BeB2O4 [Pmn21] by DFT-PBE => theoretical density 3.14 g/cc, cohesive energy Ec 6.51 eV per atom